Computed values

sillenite-type Bi12SiO20, holes | HSE06+SOC | maximum power factor per unit relaxation time (PF/τ) at 300 K 11 ×10¹⁰ W/(m K² s) | maximum power factor per unit relaxation time (PF/τ) at 600 K 20 ×10¹⁰ W/(m K² s) | maximum power factor per unit relaxation time (PF/τ) at 900 K 23 ×10¹⁰ W/(m K² s)
CdBe2Se3 (Fdd2, No. 43), free carriers (electrons) | HSE06+SOC | maximum power factor per unit relaxation time (PF/τ) for Seebeck magnitudes ≥ 100 μV/K at 300 K 3.5 ×10¹⁰ W/(m K² s) | maximum power factor per unit relaxation time (PF/τ) for Seebeck magnitudes ≥ 100 μV/K at 600 K 15 ×10¹⁰ W/(m K² s)
chalcopyrite-type ZnSnP2, holes | r²SCAN+SOC | maximum power factor per unit relaxation time (PF/τ) at 300 K 15 ×10¹⁰ W/(m K² s) | maximum power factor per unit relaxation time (PF/τ) at 600 K 43 ×10¹⁰ W/(m K² s) | maximum power factor per unit relaxation time (PF/τ) at 900 K 76 ×10¹⁰ W/(m K² s)
Bi2OSe2 (Cmc21, No. 36), holes | HSE06+SOC | maximum power factor per unit relaxation time (PF/τ) for Seebeck magnitudes ≥ 100 μV/K at 300 K 5.7 ×10¹⁰ W/(m K² s) | maximum power factor per unit relaxation time (PF/τ) for Seebeck magnitudes ≥ 100 μV/K at 600 K 19 ×10¹⁰ W/(m K² s)
GaAlAsP (R3m, No. 160), free carriers (electrons) | HSE06+SOC | maximum power factor per unit relaxation time (PF/τ) for Seebeck magnitudes ≥ 100 μV/K at 300 K 13 ×10¹⁰ W/(m K² s) | maximum power factor per unit relaxation time (PF/τ) for Seebeck magnitudes ≥ 100 μV/K at 600 K 48 ×10¹⁰ W/(m K² s)
ordered Ge0.4375Si0.5625 (P1, No. 1), holes | r²SCAN+SOC (remark: The undoped crystal's own electrons and holes change the coefficient by 10 μV/K or more up to 10¹⁹ per cm³ at 900 K, and the second set's often at heavier doping and lower temperature too. Those values hang on the gap, and on giving electrons and holes the same relaxation time. r2SCAN usually makes a gap too narrow. HSE06 gives these bands a gap of 1.00 eV) | maximum power factor per unit relaxation time (PF/τ) at 300 K 11 ×10¹⁰ W/(m K² s) | maximum power factor per unit relaxation time (PF/τ) at 600 K 34 ×10¹⁰ W/(m K² s) | maximum power factor per unit relaxation time (PF/τ) at 900 K 59 ×10¹⁰ W/(m K² s)
Ag2HgGeTeSe3 (Cm, No. 8), free carriers (electrons) | HSE06+SOC | maximum power factor per unit relaxation time (PF/τ) at 300 K 0.94 ×10¹⁰ W/(m K² s) | maximum power factor per unit relaxation time (PF/τ) at 600 K 4.5 ×10¹⁰ W/(m K² s) | maximum power factor per unit relaxation time (PF/τ) at 900 K 12 ×10¹⁰ W/(m K² s)
rhombohedral pyrochlore La3Zn2Sb3O14, free carriers (electrons) | HSE06+SOC | maximum power factor per unit relaxation time (PF/τ) at 300 K 2.5 ×10¹⁰ W/(m K² s) | maximum power factor per unit relaxation time (PF/τ) at 600 K 6.9 ×10¹⁰ W/(m K² s) | maximum power factor per unit relaxation time (PF/τ) at 900 K 12 ×10¹⁰ W/(m K² s)